Computed values

Compound  Space group  System  Method  Remark  ⁹¹Zr nuclear quadrupole coupling constant (NQCC) [MHz]  N↑ − N↓ in the atom's Voronoi cell [electrons]
monoclinic ZrO₂  P2₁/c  Cl-Ca pair (Cl(O)–Ca(Zr)), charge 0, spin 1/2, on the O site with 3 Zr at a mean 2.09 Å, about C1 symmetry, nucleus: Zr with 7 O at 2.05 to 2.25 Å, 4.5 Å from the atom with the most spin  DD-PBE0 on HSE06 geometries  this charge is never the stable one  -24.0  0.003